Within SCAN, NaCu4SO3 in P3m1, #156 (remark: doubtful: it includes the strain energy of another functional's geometry) is found to have a formation energy referenced to the P-3m1 phases of NaCu4S4 and NaCu4O4 of 62.23 meV/atom.